InGa4As4Sb [Imm2] was studied in r²SCAN, where its formation energy equals -0.4 eV per atom.

the (100) Ti2Ag3 surface [No. 129] (5.0 Å film) was studied in GGA-PBEsol, where its workfunction equals 3.9 eV.

Within HSE, the (110) surface of CsAu2P [Cmcm] (8.7 Å film) is found to have a surface energy per unit area of 0.5 J/m2.

Within GGA-PBEsol, the (10-10) Y3PtAl3Ge2 surface [No. 189] (6.0 Å film) is found to have a workfunction of 3.2 eV.

Within HSE, Ti8C4N3O [No. 166] is found to have a N(E) within ~0.4 eV of E_F of 0.256 states/eV per atom.

Within r²SCAN, Sc3Zr3FeBi2 [No. 189] (remark: doubtful: the cells may differ in a second way, such as a distortion that only some of them made, so their differences needn't come from the stated change) is found to have a N(E) within ~0.4 eV of E_F of 1.106 states/eV per atom.

AgZnPO4 [I-4] was studied in WC, where its Voigt–Reuss–Hill shear modulus equals 18.83 GPa, its Young's modulus (Voigt–Reuss–Hill average) equals 52.61 GPa, its stiffness matrix element C11 equals 114.8 GPa, its stiffness matrix element C12 equals 71.04 GPa, its stiffness matrix element C13 equals 76.94 GPa and its stiffness matrix element C33 equals 90.51 GPa.

Within GGA-PBEsol, the (110) Cs2LiFeCl6 surface [No. 225] (7.1 Å film) (remark: not the ground state) is found to have a highest spin moment of any atom of 3.819 μ_B.

Within BEEF-vdW, a H(i)⁰ center in D03-ordered triiron aluminide (32-atom cell, Al-rich) (remark: doubtful: it includes the strain energy of another functional's geometry) is found to have a defect formation enthalpy ΔH_f of 0.6 eV.

Ta5W [No. 65] was studied in PET-OMat-S (machine-learned potential), where its formation energy equals 0.0 eV per atom.

Within r²SCAN+D3(BJ), a V(Cl)⁰ center in bromine monochloride [No. 63] (32-atom cell) is found to have a total magnetization of the cell of 0.999 μ_B and a highest spin moment of any atom of 0.135 μ_B.

The (100) surface of Ti4MoC4 [I4/m] (10.1 Å film) was studied in r²SCAN, where its workfunction equals 3.8 eV.

Within AM05, Hf2RuRh [No. 225] is found to have a N(E) within ~0.4 eV of E_F of 0.740 states/eV per atom.

Within r²SCAN, W4Os8GaSn3 [No. 139] is found to have a N(E) within ~0.4 eV of E_F of 0.666 states/eV per atom.

A Pt(Zn) center in zinc oxide (1 in 18) was studied in GGA-PBEsol, where its substitution energy equals 5.4 eV.

A H(i)⁰ center in Ca2Ir2GeSi [No. 99] (24-atom cell) was studied in r²SCAN, where its N(E) within ~0.4 eV of E_F equals 0.403 states/eV per atom.